First-principles data

r2SCAN-D4/SMD//B3LYP-D4 run on hydrolysis of the Si–Si bond in the SiGeSn cluster model Si(SiH3)(SnH3)(OH)-SiH3 in aqueous solution, pure water, 3 explicit water molecules added, direct reaction, no adduct formed (remark: this method missed its lab check) finished: G_rel of the reactant complex (RC) at 25 °C, with the infinitely separated reactants set to zero = 9.4 kJ/mol, ΔG‡ relative to separated reactants at 25 °C (TS1: Si–O forming, Si–Si breaking, H transfer) = 113.5 kJ/mol, G_rel of the intermediate after bond scission and attachment of a new group to the center (25 °C, reference: separated reactants) = 90.3 kJ/mol, Gibbs free energy of TS2 (2 H transfers) relative to the separated reactants at 25 °C = 112.8 kJ/mol, G(product complex) − G(separated reactants) at 25 °C = -65.2 kJ/mol
ωB97M-V/SMD//B3LYP-D4 run on aqueous InF2(H2O)-OIn(OH)2(H2O) + F⁻ reaction (In–O cleavage, In2O3 cluster model), plus 3 explicit H2O, etchant conc. 1 M, route beginning with attachment of the incoming group to the metal (remark: this method missed its lab check; includes the metal's uptake of water; the metal may hold too few waters; forms with a further bridge, which can be much lower, were left out) finished: G_rel of the reactant complex (RC) at 25 °C, with the infinitely separated reactants set to zero = -50.7 kJ/mol, ΔG‡(TS1) vs. separated reactants (In–F formation, 25 °C) = -23.1 kJ/mol, Gibbs energy with respect to the infinitely separated reactants of the intermediate with the bond intact and a new group other than water coordinated to the metal at 25 °C = -75.7 kJ/mol, Gibbs free energy of TS2 (In–O bond cleavage) relative to the separated reactants at 25 °C = -22.5 kJ/mol, G(product complex) − G(separated reactants) at 25 °C = -24.2 kJ/mol
PBE0-D3(BJ)/SMD//B3LYP-D4 run on aqueous-phase scission of the gallium–phosphorus bond in GaCl2(H2O)-PH2 (a molecular model for GaP) by HF, plus 3 explicit H2O, etchant conc. 1 M, route beginning with attachment of the incoming group to the metal (remark: this method missed its lab check; includes the metal's uptake of water; the metal may hold too few waters) finished: G_rel of the reactant complex (RC) at 25 °C, with the infinitely separated reactants set to zero = 1.0 kJ/mol, Gibbs free energy of the first transition state (Ga-F bond formation and H transfer) relative to the separated reactants at 25 °C = 25.9 kJ/mol, Gibbs free energy of the first intermediate (bond intact, new non-water ligand on the metal) relative to the separated reactants at 25 °C = -3.4 kJ/mol, ΔG(separated reactants → TS2) at 25 °C (H transfer) = 30.5 kJ/mol, relative free energy of the bond-intact second intermediate bearing a new non-aqua ligand on the metal (25 °C, sum of isolated reactants set to zero) = -0.3 kJ/mol, G(product complex) − G(separated reactants) at 25 °C = -14.1 kJ/mol
ωB97M-V/SMD//B3LYP-D4 run on the aqueous cleavage of the Ge-Ge bond of GeH2(GeH3)-GeH3 (a cluster model of germanium) by H3PO4, 3 further explicit waters, etchant at 1 mol/L, direct path with no adduct (remark: this method missed its lab check) finished: G_rel of the reactant complex (RC) at 25 °C, with the infinitely separated reactants set to zero = 29.9 kJ/mol, ΔG‡ relative to separated reactants at 25 °C (TS1: Ge–O forming, Ge–Ge breaking, H transfer) = 169.1 kJ/mol, G_rel of the intermediate after bond scission and attachment of a new group to the center (25 °C, reference: separated reactants) = 160.0 kJ/mol, G(product complex) − G(separated reactants) at 25 °C = 28.2 kJ/mol
PBE0-D3(BJ)/SMD//B3LYP-D4 run on the aqueous cleavage of the Si-Si bond of Si(SiH3)(OH)2-SiH3 (a cluster model of silicon) by H3PO4, 3 further explicit waters, etchant at 1 mol/L, direct path with no adduct (remark: this method missed its lab check) finished: G_rel of the reactant complex (RC) at 25 °C, with the infinitely separated reactants set to zero = 8.9 kJ/mol, transition-state free energy relative to infinitely separated reactants at 25 °C (Si–O bond forms as Si–Si bond breaks, with 3 H transfers) = 89.5 kJ/mol, G(product complex) − G(separated reactants) at 25 °C = -81.4 kJ/mol
ωB97M-V/SMD//B3LYP-D4 run on the aqueous cleavage of the Ge-H bond of Ge(SiH3)2(OH)-H (a cluster model of SiGe) by HF, 3 further explicit waters, etchant at 1 mol/L, associative path (remark: this method missed its lab check) finished: G_rel of the reactant complex (RC) at 25 °C, with the infinitely separated reactants set to zero = 17.9 kJ/mol, relative Gibbs free energy of TS1 (Ge-F bond forming and 4 H transfers, 25 °C, separated reactants set to zero) = 63.2 kJ/mol, Gibbs free energy of the intermediate (adduct) relative to the separated reactants at 25 °C = 4.9 kJ/mol, TS2 free energy referenced to the infinitely separated reactants (Ge–H bond rupture and 4-fold H transfer, 25 °C) = 125.9 kJ/mol, G(product complex) − G(separated reactants) at 25 °C = -4.8 kJ/mol
PBE0-D3(BJ)/SMD//B3LYP-D4 run on aqueous-phase hydrolysis of the Ge-O linkage by water in the Ge(OH)3-OGeH3 cluster representing GeO2, pure water, 3 explicit water molecules added, via the associative pathway (remark: this method missed its lab check) finished: G_rel of the reactant complex (RC) at 25 °C, with the infinitely separated reactants set to zero = 11.1 kJ/mol, ΔG(INT1, adduct) at 25 °C relative to separated reactants = 36.2 kJ/mol, ΔG(IM2) relative to isolated reactants (adduct, T = 25 °C) = 61.9 kJ/mol, ΔG(separated reactants → adduct IM3) at 25 °C = 38.1 kJ/mol, G_rel of the 4th TS (Ge–O bond-breaking step, 25 °C, separated reactants as reference) = 39.6 kJ/mol, G(product complex) − G(separated reactants) at 25 °C = 14.4 kJ/mol
ωB97M-V/C-PCM//B3LYP-D4 run on aqueous reaction Si(NHSiH3)2F-NHSiH3 + F⁻ + NH4⁺ (Si–N cleavage, silicon nitride cluster model), associative route in 1 M pre-associated etchant with 3 extra explicit solvent waters (remark: this method missed its lab check) finished: G_rel of the reactant complex (RC) at 25 °C, with the infinitely separated reactants set to zero = 27.8 kJ/mol, ΔG‡(TS1) vs. separated reactants (Si–F formation, 25 °C) = 48.7 kJ/mol, ΔG(INT1, adduct) at 25 °C relative to separated reactants = 5.6 kJ/mol, ΔG(separated reactants → TS2) at 25 °C (H transfer) = 34.1 kJ/mol, ΔG(IM2) relative to isolated reactants (adduct, T = 25 °C) = 21.6 kJ/mol, ΔG(TS3, Si–N cleavage) vs. separated reactants at 25 °C = 33.6 kJ/mol